{"compound": "Ru2GeAl", "space_group": "P4/mmm", "method": "PBEsol+DMFT", "maximum dynamically screened moment of a d shell in the paramagnetic state [μ_B]": 0.092, "largest instantaneous d-shell moment m_inst [μ_B]": 1.408, "QP mass enhancement": 1.138}
{"compound": "Cs3Ag2Cl", "space_group": "P4/mmm", "method": "SevenNet-l3i5 (machine-learned potential)", "lowest zone-centre optic mode frequency (negative when imaginary) [1/cm]": 18.75}
{"compound": "SrAg2Al3", "space_group": "P6/mmm", "method": "HISS", "cell volume per atom [A^3/atom]": 20.3}
{"compound": "Zr2RuSi2", "space_group": "Immm", "method": "MACE-MPA-0 (machine-learned potential)", "remark": "without LO-TO splitting", "highest Γ-point phonon frequency [1/cm]": 405}